DFT results

formula	case	method	remark	base-10 logarithm of the forward frequency factor in s⁻¹ at 250 °C	250 °C rate constant in the forward direction, as log10(k/s⁻¹)
bare TiN(100)	reaction C2F3O2* → C2F3O* + O* at a full inhibitor layer of CF3COOH (bound by CF3COOH → C2O2F3* + ½ H2; 5.6 per nm²), 1.78 nm² cell	transition-state theory on r2SCAN+rVV10	this method missed its lab check on layers' densities and losses; with estimated vibrations	13.2	-11.7
pristine Mo(110)	reaction C2H5O* → C2H4 + OH* at a full inhibitor layer of ethanol (bound by EtOH → C2H5O* + ½ H2; 5.9 per nm²), 1.54 nm² cell	transition-state theory on r2SCAN+rVV10	this method missed its lab check on layers' densities and losses; the reference surface relaxed to a lower form; with estimated vibrations	13.3	4.9